[TASK on r2SCAN geometries] Sn-doped cubic BN (F-43m) with 1.56% of the B sites substituted (1.3×10²¹ cm⁻³), periodic dopants in charge state q = 0, undoped lattice parameters from r2SCAN, w/o SOC (remark: the same calculation in HSE06 missed its lab check): EF relative to the VB edge = 5.814 eV, optical (conductivity) effective mass of electrons = 0.419 m_0, bare plasma energy = 2.09 eV
[LAK on r2SCAN geometries] InGaZnO₄ (R3m) containing 1.4×10²¹ cm⁻³ of Ge_Zn defects (11.1% of Zn sites), Ga and Zn on separate crystal planes, periodically arranged neutral dopants, cell fixed to the undoped r2SCAN one, site point group m, spin-orbit interaction omitted (remark: the same calculation in HSE06 missed its lab check): EF relative to the VB edge = 3.816 eV, doping-induced increase in optical bandgap = 1.841 eV, optical (conductivity) effective mass of electrons = 0.601 m_0, bare plasma energy = 2.50 eV
[r²SCAN] α-Ga₂O₃:F (R-3c) with F_O on 2.08% of O sites, 1.3×10²¹ cm⁻³, periodic dopants in charge state q = 0, undoped lattice parameters from r2SCAN, w/o SOC (remark: the same calculation in HSE06 missed its lab check): EF relative to the VB edge = 4.724 eV, optical (conductivity) effective mass of electrons = 0.440 m_0, bare plasma energy = 2.02 eV
[HSE06 on r2SCAN geometries] In2O3 (Ia-3) with Se on 6.25% of the In sites (1.9×10²¹ cm⁻³), periodic array of neutral dopants, site beside 6 O, at the undoped r2SCAN lattice, site symmetry 1, no spin-orbit coupling (remark: this method missed its lab check; another form is close in energy, and other methods may prefer it): EF relative to the VB edge = 4.185 eV, doping-induced increase in optical bandgap = 1.624 eV, optical (conductivity) effective mass of electrons = 0.478 m_0, bare plasma energy = 2.35 eV
[LAK on r2SCAN geometries] InGaZnO₄ (R3m) containing 1.4×10²¹ cm⁻³ of As_Zn defects (11.1% of Zn sites), crystal with Ga and Zn in separate layers, neutral periodic doping, lattice not relaxed after doping (undoped r2SCAN), site symmetry 1, without SOC (remark: the same calculation in HSE06 missed its lab check; another form is close in energy, and other methods may prefer it): EF relative to the VB edge = 3.302 eV, doping-induced increase in optical bandgap = 1.334 eV, optical (conductivity) effective mass of electrons = 0.497 m_0, bare plasma energy = 1.94 eV
[r²SCAN] GaN (space group P6_3mc) doped with 6.1×10²⁰ cm⁻³ of Hf replacing 1.39% of the Ga atoms, periodic dopants in charge state q = 0, undoped lattice parameters from r2SCAN, w/o SOC (remark: the same calculation in HSE06 missed its lab check): EF relative to the VB edge = 3.313 eV, doping-induced increase in optical bandgap = 1.108 eV, optical (conductivity) effective mass of electrons = 0.374 m_0, bare plasma energy = 1.50 eV
[LAK on r2SCAN geometries] CdTe (F-43m) at a substitutional Cl doping level of 9.0×10²⁰ cm⁻³ (Te-site dopant fraction x = 6.25%), periodic dopant array, charge state q = 0, cell fixed to the undoped r2SCAN+rVV10 lattice, no SOC (remark: the same calculation in HSE06 missed its lab check; the Fermi level is uncertain; the sampled k-points may miss some valleys): EF relative to the VB edge = 2.289 eV, doping-induced increase in optical bandgap = 0.990 eV
[r²SCAN] InSb (F-43m) at a substitutional S doping level of 2.3×10²⁰ cm⁻³ (Sb-site dopant fraction x = 1.56%), periodic dopant array, charge state q = 0, cell fixed to the undoped r2SCAN+rVV10 lattice, no SOC (remark: the same calculation in HSE06 missed its lab check; the band is ill-defined at some k-points; the Fermi level is uncertain; the sampled k-points may miss some valleys): EF relative to the VB edge = 0.927 eV, doping-induced increase in optical bandgap = 0.867 eV